We ran DFT (PBE) on TiSn3S8 in R-3m and found that its elastic stiffness coefficient c13 is 19.56 GPa, its elastic stiffness coefficient c33 is 81.81 GPa, its elastic stiffness coefficient c44 is 22.53 GPa, its Hill-averaged Poisson ratio is 0.246, its polycrystalline longitudinal sound velocity is 4.215 km/s and its S-wave velocity of the polycrystalline material is 2.447 km/s.
When monoclinic scandium aluminum gallium nitride (Sc2AlGa3N6) in Cm (at 6 GPa) is calculated with DFT (PBEsol), the calculated Eg (direct) is 1.767 eV.
We ran DFT (PBE) on rhombohedral lanthanum yttrium aluminum oxide (LaYAl2O6) in R32 (+2% uniaxial strain along [0001], other dimensions held) and found that its E_strain is 4.516 meV per atom and its σ (uniaxial, tension positive) is 6.725 GPa.
When Ga5PSb4 in P4/mmm (at 6 GPa) is calculated with r2SCAN meta-GGA (remark: doubtful), the density of electronic states g(E) within roughly 0.2 eV on either side of the Fermi level is 0.390 states/eV per atom.